Simulation summary

| Compound | Space group | System | Functional | Remark | Result |
|---|---|---|---|---|---|
| HfZrO4 | Pc | vacancy of O next to interstitial H, on the O site with 1 Hf + 2 Zr neighbours at a mean 2.11 Å, net spin 1 μB at charge -2 and 0 μB at charge -3 | HISS | a lower electronic state was found; such barriers missed their lab check, and real ones can be far lower | classical barrier for electron capture at charge state -2 (configuration-coordinate diagram) 0.11 eV; Marcus barrier for electron capture in charge state -2 0.11 eV |
| diamond cubic Si | Fd-3m | Ga on Si's site next to Te on Si's site, net spin 0 μB at charge +1 and 1 μB at charge 0 | HISS | depends on the cell's size; such barriers missed their lab check, and real ones can be far lower | classical barrier for electron capture at charge state +1 (configuration-coordinate diagram) 0.02 eV; Marcus barrier for electron capture in charge state +1 0.01 eV |
| wurtzite AlN | P63mc | Ca on Al's site next to a vacancy of Al, net spin 0 μB at charge 0 and 1 μB at charge -1 | HISS | a lower electronic state was found; from an extrapolated curve; such barriers missed their lab check, and real ones can be far lower | classical barrier for electron capture at charge state 0 (configuration-coordinate diagram) 2.24 eV; classical hole capture barrier at charge -1 from the configuration coordinate diagram 0.30 eV |
| 4H-silicon carbide | - | defect pair of oxygen at the carbon position and nitrogen at the carbon position, on the hexagonal site of C and the quasi-cubic site of C, net spin 1 μB at charge 0 and 0 μB at charge -1, in a metastable form at charge -1 | HISS | one charge is never the lowest (negative U); such barriers missed their lab check, and real ones can be far lower | classical barrier for electron capture at charge state 0 (configuration-coordinate diagram) 0.10 eV; Marcus barrier for electron capture in charge state 0 0.11 eV; Marcus activation energy for hole capture by the defect in charge state -1 2.43 eV |
| rutile germanium dioxide | P42/mnm, no. 136 | iridium at the germanium position, net spin 1 μB at charge 0 and 0 μB at charge -1 | DFT-r2SCAN | such barriers missed their lab check, and real ones can be far lower | classical barrier for electron capture at charge state 0 (configuration-coordinate diagram) 0.03 eV; Marcus barrier for electron capture in charge state 0 0.03 eV; classical hole capture barrier at charge -1 from the configuration coordinate diagram 0.75 eV; Marcus activation energy for hole capture by the defect in charge state -1 0.73 eV |
| c-indium oxide | - | defect pair of an indium vacancy and fluorine at the oxygen position, on the In site with 6 O neighbours at a mean 2.19 Å, net spin 1 μB at charge -1 and 0 μB at charge -2 | DFT-r2SCAN | one charge is never the lowest (negative U); such barriers missed their lab check, and real ones can be far lower | classical barrier for electron capture at charge state -1 (configuration-coordinate diagram) 0.01 eV; Marcus barrier for electron capture in charge state -1 0.00 eV |
| bromellite (beryllium oxide) | - | hydrogen interstitial, net spin 1 μB at charge 0 and 0 μB at charge -1 | DFT-r2SCAN | one charge is never the lowest (negative U); such barriers missed their lab check, and real ones can be far lower | classical barrier for electron capture at charge state 0 (configuration-coordinate diagram) 0.55 eV; Marcus barrier for electron capture in charge state 0 0.48 eV; classical hole capture barrier at charge -1 from the configuration coordinate diagram 0.57 eV; Marcus activation energy for hole capture by the defect in charge state -1 0.28 eV |
| rhombohedral perovskite lanthanum aluminate | - | nitrogen at the oxygen position, net spin 0 μB at charge +3 and 1 μB at charge +2, in a metastable form at charge +2 | HISS | it has rearranged away from the named sites; one charge is never the lowest (negative U); from an extrapolated curve; such barriers missed their lab check, and real ones can be far lower | classical barrier for electron capture at charge state +3 (configuration-coordinate diagram) 0.02 eV; Marcus barrier for electron capture in charge state +3 0.02 eV; Marcus activation energy for hole capture by the defect in charge state +2 2.32 eV |
| baddeleyite (zirconia) | - | strontium at the zirconium position, net spin 1 μB at charge +1 and 0 μB at charge 0 | DFT-HSE06 | the same atoms are lower as another defect; the host also self-traps holes; from an extrapolated curve; such barriers missed their lab check, and real ones can be far lower | classical hole capture barrier at charge 0 from the configuration coordinate diagram 0.04 eV; Marcus activation energy for hole capture by the defect in charge state 0 0.05 eV |
| alpha-alumina | - | tantalum at the aluminum position, net spin 1 μB at charge -3 and 0 μB at charge -4, in a metastable form at charge -3 | HISS | one charge is never the lowest (negative U); an unsure charge correction; such barriers missed their lab check, and real ones can be far lower | classical barrier for electron capture at charge state -3 (configuration-coordinate diagram) 0.05 eV; Marcus barrier for electron capture in charge state -3 0.04 eV |
| zinc oxide | - | osmium at the zinc position, net spin 1 μB at charge +3 and 0 μB at charge +2 | DFT-HSE06 | such barriers missed their lab check, and real ones can be far lower | classical barrier for electron capture at charge state +3 (configuration-coordinate diagram) 0.13 eV; Marcus barrier for electron capture in charge state +3 0.15 eV; Marcus activation energy for hole capture by the defect in charge state +2 0.01 eV |
| β-Ga2O3 | C2/m | Se on O's site, on the O site with 3 Ga neighbours at a mean 1.91 Å, net spin 1 μB at charge +3 and 0 μB at charge +2 | DD-r2SCAN | one charge is never the lowest (negative U); such barriers missed their lab check, and real ones can be far lower | classical barrier for electron capture at charge state +3 (configuration-coordinate diagram) 1.42 eV; Marcus barrier for electron capture in charge state +3 1.81 eV |